Computed values

When VMoO5 (P4/n) is calculated with Boltzmann equation in r²SCAN+U+rVV10, the share of the lattice thermal conductivity that is tunnelling between modes in r2SCAN+U with dispersion forces at 300 K is 6.06 % and the mean width of the phonons, as a share of their frequency, in r2SCAN+U with dispersion forces at 300 K is 1.8 %.